Computed values

Formula  Case  Theory  Remark  Transition-state energy relative to the gas-phase reactant [eV]
the reaction N2* → 2 N* on Mo(110) precovered with 7.1 NH per nm²  1.12 nm² cell  rev-vdW-DF2  this method missed its lab check on clean surfaces' barriers; the layer has a lower arrangement that the search missed; the layer rearranges into a higher form than its reference, and a lower one may exist; the search may have missed a lower arrangement of the layer; any barrier to entering the layer is left out  -0.45